HSE06 on r2SCAN+rVV10 geometries predicts that a free-standing (101) slab of polar orthorhombic (Pca21) HfO2 with 4 cation layers (polar c axis, F⁻ adsorption on the positive face and F-for-O substitution on the negative face, 1 of each per 36 Å² surface cell) (remark: not checked against measurements) has a surface energy per unit area (mean of both faces, relative to the crystal and free HF and H2O at 0 K) of 0.99 J m-2, an E_form referenced to monoclinic P21/c bulk and free molecular HF and H2O at 0 K of 633.3 meV per cation, a ΔE_bulk of the parent phase relative to the m-phase (P21/c) of 72.4 meV per cation, a formation energy per surface charge pair from the bare film and HF, with H2O as byproduct (negative values are favorable) of -3.624 eV, a ΔE_vac (P+ surface minus P− surface) of -0.70 eV and an IE shift vs. bare film (from bulk Ev, avg. of both faces) of 1.19 eV.

LDA on r2SCAN+rVV10 geometries predicts that a free-standing ZrO2 slab (parent phase: monoclinic P21/c, orientation: (-101), cation layers: 8) (3 HCl adsorbed on each surface per 35 Å² cell) (remark: not checked against measurements) has a surface energy per unit area (mean of both faces, relative to the crystal and free HCl at 0 K) of -0.65 J m-2, an energy above the monoclinic bulk (space group P21/c), with HCl referenced to the free molecule at 0 K of -179.6 meV per cation and a total-energy change on adsorption per HCl added to the pristine slab (negative if stabilizing) of -1.596 eV.

r2SCAN+rVV10 gives a free-standing (001) film of 6 cation layers cut from polar orthorhombic (Pca21) Hf0.5Zr0.5O2 (polar axis c, Hf and Zr in alternate planes, with 1 × (Cl⁻ added on the positive face and H⁺ added on the negative face) per 26 Å² cell) (remark: not checked against measurements) a surface energy per unit area (mean of both faces, relative to the crystal and free HCl at 0 K) of 1.36 J m-2, an energy above the monoclinic bulk (space group P21/c), with HCl referenced to the free molecule at 0 K of 412.6 meV per cation and a ΔE_bulk of the parent phase relative to the m-phase (P21/c) of 39.3 meV per cation.